Within ωB97M-V/SMD//B3LYP-D4, aqueous In-As scission with HCl as the etching species (InCl$_{2}$(H$_{2}$O)-AsH$_{2}$ cluster for InAs) (3 additional explicit water molecules, 1 M preassociated etchant, incoming ligand binds to the metal first) (remark: this method missed its lab check; in ωB97M-V/SMD it lies below a neighboring minimum, so is no barrier from that side; the vibrations don't confirm a saddle; includes the metal's uptake of water; the metal may hold too few waters) is found to have a Gibbs energy of the third transition state relative to the separated reactants (In-As breaks, 25 °C) of -5.9 kJ/mol.
Within PBEsol + a Boltzmann size-effect model, beta-LiPb (monocrystalline with (111) top facet, current flow in the plane of that facet and normal to [10$\bar{1}$], zero surface specularity) (remark: not checked against measurements; its bulk resistivity comes from a calculation that missed its lab check; the phonons aren't converged; the lattice has imaginary phonons at 295 K in one or more functionals) is found to have a thin-film resistivity at 295 K (5 nm thick) of 25.7 μΩ cm, a thin-film resistivity at 295 K (10 nm thick) of 18.6 μΩ cm and a thin-film resistivity at 295 K (20 nm thick) of 15.3 μΩ cm.
Within HSE06-D3(BJ)//r2SCAN+rVV10, the ligand transfer F* + Hacac → acac* + HF, which hands acac to a top Zr atom (originally bonded to 6 F) on β-phase ZrF$_{4}$(100) (lateral cell area of 1.54 nm²) (remark: r2SCAN+rVV10 missed its lab check on barriers) is found to have an activation barrier (from the adsorbed state) of 0.67 eV, a transition-state energy (relative to the separated reactants) of -1.07 eV, a reverse barrier (from the adsorbed products) of 0.24 eV and an overall barrier (largest rise from any state to a later one, desorption included) of 0.75 eV.
the surface dissociation step CH$_{3}$NH$_{2}$* + * → CH$_{2}$NH$_{2}$* + H* on Ni/Si-terminated NiSi(111) was studied in optB88-vdW//rev-vdW-DF2 (remark: not checked against measurements), where its reaction energy (each species adsorbed separately) equals -0.25 eV.